amorphous In-Ga-Zn oxide (In:Ga:Zn = 1:3:6), O atom (bonded to 1 Ga and 3 Zn at 1.87 to 2.03 Å), defect-free, quenched sample 8 by r2SCAN with semicore states (remark: such values missed their lab check; a learned potential made the glass) -> quadrupole coupling C_Q of ¹⁷O -2.12 MHz
amorphous Zn2SiO4, reaction Si-O + HCl → Si-Cl + H-O of one molecule with one Si-O bond, mean over 3 typical bonds by rev-vdW-DF2 on r2SCAN+rVV10 geometries (remark: the same calculation in r2SCAN+rVV10 missed its lab check on reaction energies; a learned potential made the glass; the search is unsure in glasses with a metal; many such bonds gave no path; at some sites the attacked bond doesn't fully break; at some sites it includes a lasting rearrangement of the glass) -> reaction energy (from the free gas and the empty glass, negative if favourable) 1.75 eV
gaseous Sc(OH), name: hydroxoscandium by binary-encounter-Bethe (BEB) theory on G0W0 levels//ωB97X-D3(BJ) (remark: not checked against measurements; spin-contaminated) -> total electron-impact ionization cross section at 50 eV 7.32 Å², total electron-impact ionization cross section at 70 eV 7.36 Å², total electron-impact ionization cross section at 100 eV 6.98 Å², total electron-impact ionization cross section at 200 eV 5.45 Å², total electron-impact ionization cross section at 500 eV 3.20 Å², total electron-impact ionization cross section at 1000 eV 1.95 Å²
gaseous GaH2(SMe), name: dihydrido(methanethiolato)gallium by binary-encounter-Bethe (BEB) theory on G0W0 levels//ωB97X-D3(BJ) (remark: this method missed its lab check) -> peak total electron-impact ionization cross section 11.1 Å²
zinc-blende SiGe (space group F-43m, #216), manganese-on-silicon substitution, an ordered alloy, charge 0, spin 3/2, about C3v symmetry, nucleus: Mn with 4 Ge at 2.45 to 2.51 Å, part of the defect and with the most spin by HSE06 (remark: not checked against measurements; may be spin-contaminated; sensitive to the k-mesh; rough, as it's sensitive to the k-mesh) -> quadrupole coupling eQVzz/h of ⁵⁵Mn -59.8 MHz, field-gradient asymmetry η 0.00
(111) face of bare iridium, ordered monolayer of the amine C18H39N (R-NH2 → RNH2*, R = octadecyl), 4.49 molecules/nm², 2 per cell by optB88-vdW on rev-vdW-DF2 geometries (remark: not checked against measurements; a thicker slab probably binds a little more strongly) -> reaction energy per molecule (from the uncoated surface and the gas, negative if favourable) -3.12 eV
amorphous HfO2 with 6.7 F atoms/nm², surface Hf atom (bonded to 3 O and 3 F, and to Cl of the adsorbate; 2.7 Å below the adsorbate-free surface's top heavy atom) beside reacted Si2Cl6 (split into Cl5FSi2 (with F from the slab, on Hf) and Cl (on Hf)), adsorbed at an areal density of 0.84/nm² by r2SCAN on r2SCAN+rVV10 geometries (remark: one small patch, and a learned potential made the glass; the surface is metastable, as it has a lower form; other products may be lower) -> Bader charge of Hf (ground state) 2.66 e, Bader charge of Hf (with the core hole, counting its charge) 2.81 e
substitutional Sn at the Σ9 (221)[1-10] symmetric tilt grain boundary of fcc Au, 0 K tensile test normal to the grain boundary with no lateral cell relaxation, one Sn atom for every 0.51 nm² of boundary, 76-site bicrystal model measuring 5.8 Å in its narrowest direction with a boundary every 13 Å, original gauge length for strain taken as the clean bicrystal's length by r2SCAN (remark: not fully relaxed) -> radius of the largest void, to the nearest nucleus (at 21% strain) 3.4 Å, largest lateral slip between neighbouring atoms (at 21% strain) 4.5 Å
elemental silicon (Si), aluminum-carbon pair (Al_Si–C_i), total magnetization (μB): 1 for q = 0, 0 for q = -1, metastable minimum for q = 0 by HISS + one-dimensional multiphonon theory with HSE06 coupling (remark: other routes probably dominate; such values missed their lab check badly, and real capture can be far faster) -> direct multiphonon capture cross-section at 300 K (electron capture at charge 0) 3.8e-18 cm²
4H-carborundum, chlorine-on-carbon substitution paired with a vanadium-on-silicon substitution, on the quasi-cubic site of C and the quasi-cubic site of Si, net spin 2 μB at charge +2 and 3 μB at charge +1 by DD-r2SCAN (remark: the spin is unsure; from an extrapolated curve; such barriers missed their lab check, and real ones can be far lower) -> classical capture barrier from the configuration-coordinate curves (hole capture at charge +1) 1.18 eV
ZrSi2 (space group Cmcm), Ru migration by the interstitial mechanism, axes c < a < b by optB86b-vdW on r2SCAN geometries (remark: not checked against measurements) -> migration barrier (along [100]) 3.52 eV, upper bound on the migration barrier (within the (010) plane) 3.56 eV, upper bound on the migration barrier (in all three dimensions) 5.76 eV, solution energy at the highest saddle (against bulk Ru) 2.89 eV
cubic copper (Cu) (space group Fm-3m, #225), Ni randomly substituted for Cu, concentration of 5.8 per 100 host sites by r2SCAN on PBEsol geometries -> rough share of the projected density of states at the Fermi level (on Cu) 81 %, rough share of the projected density of states at the Fermi level (on Ni) 19 %